Compound  Space group  Functional  Remark  E_form [eV per atom]  experiment
V₂Mn₃CoSi₂  R3m, No. 160  GGA-PBEsol  -  -0.61  -
Ca₅RhPd₄  P4/mmm, No. 123  r2SCAN+rVV10  -  -0.56  -
TaTiNb₅V₅  P2/m, No. 10  GGA-PBEsol  -  0.07  -
RuNiCuAl₂  I4mm, No. 107  GGA-PBEsol  -  -0.48  -
CaIrInGa₂Al  Pmma, No. 51  SevenNet-l3i5 (machine-learned potential)  -  -0.50  -
TiSnS4  Imma  DFT-LDA  -  -0.93  -
MnBe5Te6  Cm  DFT-LDA  doubtful: it includes the strain energy of another functional's geometry  -0.20  -
Zr₂O  P4₂/mnm, No. 136  DFT-LDA  doubtful: it includes the strain energy of another functional's geometry  -2.09  -
Mg₂AgInSe₄  Cm, No. 8  GGA-PBEsol  -  -0.77  -
In₂Te  P-3m1, No. 164  r2SCAN+SOC  -  -0.27  In2Te (phase not stated): formation enthalpy = -19 kcal/mol (298 K)
W₂MoSe₄Te₂  Cm, No. 8  rev-vdW-DF2  -  -0.42  -
PdNiSn2  P-3m1  MACE-MPA-0 (machine-learned potential)  -  -0.37  -
Ir₄Ag₂Rh  Cmcm, No. 63  rev-vdW-DF2  doubtful: it includes the strain energy of another functional's geometry  0.25  -
Pd₈Cd₃Ga  P1, No. 1  HSE  -  -0.56  -
Nb₂Mn₃Ge  R-3m, No. 166  HSE  doubtful: the cell isn't fully relaxed  0.06  -
TaSn2S4Se2  C2/m  r2SCAN+D3(BJ)  -  -0.70  -
YNbSn  P4/nmm  r2SCAN+rVV10  -  -0.56  -
PdPt₃Si₈  C2/m, No. 12  AM05  doubtful: it includes the strain energy of another functional's geometry  -0.45  -
In₂AlNP₂  Imm2, No. 44  DFT-LDA  doubtful: it includes the strain energy of another functional's geometry  -0.31  -
ordered Sr₀.₂₅Ca₀.₇₅Ag₂Al₂  I4mm, No. 107  PET-MAD-S 1.6 (machine-learned potential)  -  -0.25  -
WNi₃  I4/mmm, No. 139  mBEEF  doubtful: it includes the strain energy of another functional's geometry  -0.05  -
Ti4Ni2O  Fd-3m  r2SCAN+rVV10  -  -1.18  -
Rb₂SrSnTe₄  I-42m, No. 121  PBEsol+D3(BJ)  doubtful: it includes the strain energy of another functional's geometry  -0.96  -
magnesium iodide  P3m1, No. 156  GAM  doubtful: it includes the strain energy of another functional's geometry  -0.88  MgI2 (P-3m1): formation enthalpy = -87.5 kcal/mol (298 K)